We ran PBEsol ΔSCF on r²SCAN geometries on the Va(Cu)–Na(Cu) complex in cuprite (copper(I) oxide) (charge -1, atom: Na with 4 O at 2.25 to 2.26 Å and 4 Cu at 2.82 to 2.83 Å, part of the defect) (remark: such values missed their lab check, which had only other elements) and found that its Na 1s XPS chemical shift vs. Na on the Cu site (q = 0) is -0.93 eV.